DFT results

Calculations on the Σ43 (335)[1-10] symmetric tilt grain boundary in fcc Ir with PBEsol (remark: the same calculation in r2SCAN missed its lab check; may depend on the cell's size) yield a γGB of 1.533 J/m2.
With HSE06 on r²SCAN geometries, we obtain for an O atom (bonded to 1 In, 1 Ga and 1 Zn at 1.84 to 2.08 Å) in amorphous InGaZnO4 of low density (4.75 g/cm³) (defect-free, quenched sample 7) (remark: such values missed their lab check; a learned potential made the glass) an electric quadrupole coupling constant C_Q of the O-17 nucleus of 5.72 MHz.
Calculations on In (single atom) / pristine free-standing graphene with RPBE on r²SCAN+rVV10 geometries (remark: the same calculation in r2SCAN+rVV10 missed its lab check; may not be converged) yield a binding energy at the most stable site, relative to the free atom (positive = bound) of 0.37 eV and an energy at the top of the pass-through barrier, relative to the atom far from the sheet of 11.36 eV.
With HSE06 ΔSCF on r²SCAN+rVV10 geometries, we obtain for a surface Zr atom (bonded to 5 O, and to Cl of the adsorbate; 0.8 Å below the adsorbate-free surface's top heavy atom) beside reacted AlCl3 (split into AlCl2 (on O and Zr) and Cl (on Zr)) on clean (1̄11) face of ZrO₂ in the monoclinic phase (at a coverage of 0.75/nm²) (remark: its lab check passed, but had no case like this; other products may be lower; less sure for a transition metal in a compound) a Zr 3d5/2 core-level shift with respect to the substrate line of -0.02 eV.
With PBEsol on HSE06 geometries, we obtain for a copper-for-titanium substitution in rutile (titanium(IV) oxide) (charge -1, spin 1, about D2h symmetry, nucleus: Cu with 6 O at 1.99 Å, part of the defect and with the most spin) a Voronoi atomic spin population ρ of 0.895 electrons.
With scalar-relativistic MP2, we obtain for a pair of neutral Se and Ta atoms in vacuum (CM-frame energies, classical scattering off the repulsive wall of the lowest electronic state found) (remark: not checked against measurements) a momentum transfer cross-section σmt at a collision energy of 100 eV of 4.74 Å², a momentum transfer cross-section σmt at a collision energy of 300 eV of 3.04 Å² and a momentum transfer cross-section σmt at a collision energy of 1000 eV of 1.71 Å².
Calculations on tin diffusing by the vacancy mechanism in tantalum heminitride [P3̄1m] (on the Ta sublattice, in a pair with one Ta vacancy) with PBEsol on r²SCAN geometries (remark: not checked against measurements; the host rearranges differently round the pair and the lone vacancy) yield a vacancy–solute binding energy, positive for attraction of 0.71 eV.
Calculations on one Kr atom in borophosphosilicate glass with three B and two P to 14 Si (modelled as Si28B6P4O75) (at one cell's lowest site, centred 2.9 Å from the nearest atom of the undisturbed glass, closest contact Kr to O 3.12 Å) with rev-vdW-DF2 on r²SCAN+rVV10 geometries (remark: not checked against measurements; the glass is a bond-switching model) yield a dissolution energy (referenced to the free gas, negative if favorable) of -0.12 eV.